sublimation Au2(C10H17N2)2(s) → Au2(C10H17N2)2(g) (C10H17N2 has SMILES CC1(C)CC2CC(C)(C)[N-]C2=N1), molecular solid, SG Pbca, 4 f.u./cell | rev-vdW-DF2 (remark: this method missed its lab check on differences between like compounds; this functional's sublimation energies depend on the pseudopotentials) | sublimation enthalpy at 298 K 158.2 kJ/mol
solid Cu(C14H28N3OS)2 (C14H28N3OS has SMILES CC(C)N(C(=O)N=C([S-])N(C(C)C)C(C)C)C(C)C), P-1 phase, molecular solid, 1 formula unit in each primitive cell | r2SCAN-D4//rev-vdW-DF2 (remark: the same calculation in rev-vdW-DF2 missed its lab check on differences between like compounds) | sublimation enthalpy at 298 K 183.6 kJ/mol
solid Mo(C5H5)(allyl)(CO)2, disordered molecular solid treated as ordered, P21/c symmetry, primitive cell of 8 formula units, packing assumed from the corresponding chromium compound | PBE0-D4//rev-vdW-DF2 (remark: the same calculation in rev-vdW-DF2 missed its lab check on differences between like compounds) | sublimation enthalpy at 298 K 79.7 kJ/mol
solid Pd(C8H8F6NO2)2 (C8H8F6NO2 has SMILES COCCN=C(C=C([O-])C(F)(F)F)C(F)(F)F), molecular crystal, space group P-1, 2 formula units per primitive cell, an ordered model of a disordered crystal | rev-vdW-DF2 (remark: this method missed its lab check on differences between like compounds; this functional's sublimation energies depend on the pseudopotentials) | sublimation enthalpy at 298 K 134.5 kJ/mol
solid Pt(C8H5F3NO)2 (C8H5F3NO has SMILES [O-]C(=Cc1ccccn1)C(F)(F)F), molecular solid crystallizing in P-1, primitive cell containing 2 formula units | rev-vdW-DF2 (remark: this method missed its lab check on differences between like compounds; this functional's sublimation energies depend on the pseudopotentials) | sublimation enthalpy at 298 K 141.8 kJ/mol